{"formula": "Bi2Sb4S4Te5", "sg": "Cm", "case": "sheet, 2 layers", "xc": "rVV10", "cleavage energy [J/m2]": 0.40}
{"formula": "Bi₄Y₅Te", "sg": "I4/m, no. 87", "case": "neutral bismuth vacancy (V_Bi), 30-atom cell", "xc": "LDA", "density of states within about 0.4 eV of the Fermi level [states/eV per atom]": 0.368}